Computed values

compound  space group  theory  remark  result
scacchite (MnCl2)  -  AM05  it relaxed far from the starting structure; in its own antiferromagnetic order  total magnetic moment per atom 0.00 μ_B/atom
orthorhombic Li2Mo2O11Se2  Pmn2_1  DFT-LDA  -  V/N 12.2 Å3/atom